Computed values

| compound | symmetry | case | theory | result |
|---|---|---|---|---|
| Nb3TaTi2N6 | Cm, no. 8 | ε_biax = -1.2% in the (100) plane | PET-OMat-S (machine-learned potential) | ΔE vs. the undeformed cell 5.798 meV/atom; average in-plane stress (tensile positive) -7.675 GPa |
| Mn2CaS3 | P-3m1, no. 164 | - | r²SCAN | formation enthalpy -1.50 eV atom⁻¹ |